Calculated properties

Compound	Space group	System	Theory	Remark	Result
Mo(CH3)Cl adsorbed on Mo(321)	-	-	r²SCAN+rVV10//rev-vdW-DF2	the same calculation in rev-vdW-DF2 missed its lab check	formation energy (against Mo(s), CH4(g), HCl(g) and H2(g)) -1.99 eV
wurtzite Al0.75Sc0.25N with Y on 8.33% of the cation sites	-	(0001) film at +2% biaxial strain, one quasi-random Al32Sc12Y4N48 cell, uniform polarization reversal through the layered hexagonal structure	DFT-PBEsol	the same calculation in r2SCAN+rVV10 missed its lab check; real films switch at far lower fields	intrinsic coercive field from the path's steepest slope (forward) 14.1 MV/cm; intrinsic coercive field from the path's steepest slope (backward) 12.8 MV/cm
electron-impact fragmentation of SiCl2(CO) gas into the cation SiCl(CO)⁺ and the atomic anion Cl⁻	-	-	ωB97M-V//ωB97X-D3(BJ)	not checked against measurements	thermochemical threshold energy at 0 K 7.68 eV
fourth transition state in the aqueous cleavage of the Si-O bond of SiF3-OSi(OH)3 (a cluster model of SiO2) by HF with H3O⁺	-	3 further explicit waters, etchant at 1 mol/L, its parts already together, associative path; at this point: Si-O breaks	ωB97M-V/SMD//B3LYP-D4	-	Si-O Wiberg bond order (bond to the leaving group) 0.03; intrinsic atomic orbital charge on the central Si 2.08 e; intrinsic atomic orbital charge on the leaving O -0.90 e
amorphous In-Ga-Zn-O (In:Ga:Zn = 1:1:2)	-	Zn atom (bonded to 4 O; 3.56 Å from the defect) at an O vacancy (charge +2; the missing O was bonded to 1 In and 3 Zn; nearest metals Zn at 2.0 Å, Zn at 2.0 Å, Zn at 2.3 Å, In at 2.4 Å and In at 3.3 Å)	DFT-r2SCAN	such values missed their lab check; a learned potential made the glass; includes a lasting rearrangement of the glass	quadrupole coupling C_Q of ⁶⁷Zn 12.8 MHz; field-gradient asymmetry η 0.84
amorphous Si3N4 terminated with 4.3 F atoms and 4.3 NH groups per nm²	-	etch step (*N)3SiF + COF2(g) → (*N)2SiF2 + *N(COF) (COF2 breaking the Si-N back bond), fourfold-coordinated Si, initially 1.58 Å from F and 1.73/1.77/1.80 Å from its N neighbors, 1.77 Å bond dissociates, 1.16 nm² simulation cell	HSE06-D3(BJ)//r²SCAN+rVV10	r2SCAN+rVV10 missed its lab check on barriers; its edge-sharing tetrahedra may be unusually reactive; one patch of a glass that a learned potential made; one site of one small amorphous model; the surface is metastable, as it has a lower form	activation barrier (from the adsorbed state) 1.26 eV; transition-state energy (relative to the separated reactants) 0.77 eV; reverse barrier 1.97 eV; overall barrier (largest rise from any state to a later one) 1.26 eV
Ta6 cluster on Cu(100)	-	prior to any reaction with the substrate	DFT-PBEsol	the same calculation in r2SCAN+rVV10 missed its lab check; a larger cell may hold a lower, longer shape; rests on an intact structure that is metastable against reacting with the surface	energy of the heaped or upright form less the flat-lying form 0.23 eV
amorphous SiO2 with an amorphous HfO2 overlayer	-	O atom (bonded to 3 Hf at 2.07 to 2.31 Å and 1 Ti at 2.67 Å; bonded to the added Ti; 1.6 Å into the amorphous HfO2 from the interface) at Ti on Hf's site (charge -4; spin moment 2 μB; at the interface) in a stack	PBEsol ΔSCF on HSE06 geometries	atoms' shifts narrowly missed their lab check; one small model of the interface; includes a wider rearrangement of the stack; atoms move off their sites	initial-state part of the O 1s shift (relative to the same atom without the defect) -1.35 eV; final-state (screening) part of the O 1s shift (relative to the same atom without the defect) -0.80 eV
α-cristobalite SiO2(101) slab with single (Q3) silanols at a coverage of 4.9 nm⁻²	-	C atom (in C3H10HfNO2; bonded to 2 H, N and C) of the adsorbed product of the step O-Hf(NEtMe)2(OH)* + H2O → O-Hf(NEtMe)(OH)2* + HNEtMe (earlier: Hf(NEtMe)4 binds at O-H and loses NEtMe as HNEtMe, then H2O replaces the grafted group's NEtMe with OH, releasing HNEtMe), adsorbate coverage of 0.61 per nm²	PBEsol ΔSCF on r²SCAN+rVV10 geometries	not checked against measurements; the product may have lower forms	core-level C 1s binding-energy shift (relative to C bonded to 2 H, N and C in gaseous Hf(NEtMe)4) 0.39 eV
wurtzite GaN	P63mc	As on Ga's site, charge +2, atom: N with 1 As at 1.83 Å and 3 Ga at 2.04 to 2.05 Å, 1.8 Å from the defect	DFT-r2SCAN	-	Bader charge of N (ground state) -1.52 e; change in the Bader charge of N (from the perfect crystal) 0.09 e
iridium	Fm-3m, No. 225	suspended (111)-oriented film, 1.33 nm in thickness,, 6-atomic-layer film with current flowing along [10-1] at 300 K	PBEsol on rescaled r²SCAN geometries	not checked against measurements	ballistic conductance per width 31.0 G₀/nm; ballistic conductance per cross-sectional area 1.81 ×10¹⁵ S/m²; ratio to the bulk's ballistic conductance per area 0.885; ratio to the bulk's conductivity (at the same constant relaxation time) 0.676
amorphous HfO2 film surface with an areal OH density of 6.7/nm²	-	tetrakis(dimethylamido)hafnium adsorbed on a full inhibitor layer of butanethiol (bound by BuSH + OH* → C4H9S* + H2O; 3.3 per nm²), less one molecule per cell,, cell footprint 1.19 nm², gas pressure set to 10 Pa	transition-state theory on r²SCAN+rVV10	not checked against measurements; one patch of a glass that a learned potential made; with estimated vibrations	log10 of the equilibrium fractional coverage by the intact molecule, ignoring reactions (250 °C) -10.2
yttrium-doped Hf0.5Zr0.5O2 in the polar Pca2_1 phase, Y on 12.5% of cation sites with compensating V_O on 3.12% of O sites	-	zero stress, single Hf14Zr14Y4O62 SQS, single domain, axis 1 ∥ long axis, axis 3 ∥ P (fluorite reference)	DFT-HSE06	not checked against measurements	elastic constant C44 75 GPa; elastic constant C55 57 GPa; elastic constant C66 96 GPa
rutile-phase TiO2	-	(111)-oriented film, in-plane lattice constants fixed to those of RuO2, space group C2/m	r²SCAN+rVV10	not checked against measurements	mean bond length of Ti 1.942 Å; shortest bond of Ti 1.857 Å; effective coordination number of Ti 5.9; largest displacement of Ti from its ideal site 0.14 Å; largest displacement of O from its ideal site 0.02 Å
reaction Ta(N(CH3)2)4N* → Ta(N(CH3)2)4* + N* on N-terminated ε-TaN(10-11)	-	-	rev-vdW-DF2	the saddle has no imaginary mode on a rigid slab; the barrier may be too low, as DFT didn't follow the whole path	Ta-N distance in the transition state (breaking bond) 3.51 Å; net Bader charge on the adsorbate in the transition state -1.08 e; zero-point correction to the forward barrier -0.03 eV
the gas-phase dissociative ionization e⁻ + CH2(SiCl3)2 → SiCl3CHSiCl3 + H⁺ + 2 e⁻	-	parent molecule: bis(trichlorosilyl)methane	ωB97M-V//ωB97X-D3(BJ)	not checked against measurements	thermochemical threshold energy at 0 K 17.74 eV
decomposition step of surface-bound cyclic C(CH2CH3)CCHCHCH to cyclic C(CHCH3)CCHCHCH plus adsorbed H on Ru(10-15)	-	-	RPBE//rev-vdW-DF2	not checked against measurements	reaction energy (each species adsorbed separately) -0.22 eV
amorphous In-Ga-Zn-O (In:Ga:Zn = 3:1:1)	-	O atom (bonded to 3 In at 2.07 to 2.25 Å), melt-quench model no. 4, without defects	LAK on r²SCAN geometries	such values missed their lab check; a learned potential made the glass	quadrupole coupling C_Q of ¹⁷O 4.53 MHz
wurtzite aluminium nitride	-	C_N, charge +1, spin 1, about C1 symmetry, nucleus: Al with 3 N at 1.84 to 1.87 Å and 1 C at 2.04 Å, 2.04 Å from the atom with the most spin	PBEsol on HSE06 geometries	-	quadrupole coupling eQVzz/h of ²⁷Al 8.25 MHz; net spin on the atom (in its Voronoi cell) 0.049 electrons
AlCp adsorbed on Al-terminated Al3Ta(110)	-	-	rev-vdW-DF2	this method missed its lab check on binding energies	harmonic free energy of adsorption at 10 Pa (200 °C) -0.19 eV; harmonic free energy of adsorption at 10 Pa (300 °C) 0.05 eV; harmonic free energy of adsorption at 10 Pa (400 °C) 0.30 eV
bulk NiCl2	R-3m	etch reaction NiCl2(s) + Htfac(g) → NiCl(tfac)(g) + HCl(g) (tfac = trifluoroacetylacetonate)	r²SCAN+rVV10	-	overall reaction energy per atom removed 2.35 eV
Si-centred dangling bond with O₂Si back-bonds near the interface of SiO2 on Si(001), model #2	-	0.9 Å into the amorphous SiO2 from interface 1, total charge 0, reaction: Si• + HF → Si-F + H	r²SCAN + transition-state theory with a kT/h prefactor	one path at one site in one model; a route with other bond changes is lower; the released atom ends up bonded, not free; an end point may not be fully relaxed; more than one step, with one saddle converged; not checked against measurements	log10 of the zero-point-corrected forward rate per second (at 125 °C) 3.6; log10 of the zero-point-corrected forward rate per second (at 400 °C) 7.6
bare W(110)	-	WCl5 adsorbed on a full inhibitor layer of acetic acid (bound by AcOH → C2H3O2* + ½ H2; 7.4 per nm²), less one molecule per cell,, 1.48 nm² cell	transition-state theory on optB88-vdW//r²SCAN+rVV10	not checked against measurements; each molecule is taken to wait as the bound ion; the adsorbed precursor is ionized, so this holds only at about one per cell; with estimated vibrations	Arrhenius activation energy of molecular desorption (400 °C) 1.29 eV; log10 of the rate constant of molecular desorption in s⁻¹ (250 °C) 4.5; log10 of the rate constant of molecular desorption in s⁻¹ (400 °C) 7.3; log10 of the rate constant of molecular desorption in s⁻¹ (550 °C) 9.0
amorphous In-Ga-Zn-O (In:Ga:Zn = 3:2:1)	-	O atom (bonded to 1 In and 2 Ga; to 1 In, 2 Ga and 1 Zn without the defect; 3.16 Å from the defect) at interstitial H (charge -1; as a hydroxyl; nearest metals Zn at 2.5 Å, Ga at 2.5 Å, In at 2.7 Å, In at 2.8 Å and Ga at 3.0 Å)	DFT-r2SCAN	not checked against measurements; a learned potential made the glass; metals trap two of the electrons, and in HSE06 such forms are almost never as stable as charge +1; without the cell's charged background, about 0.2 eV higher per unit of positive charge; with the core hole its sign may differ	initial-state O 1s binding-energy shift (relative to its element's mean in the defect-free film) 0.06 eV; initial-state O 1s binding-energy shift (relative to the same atom without the defect) -0.07 eV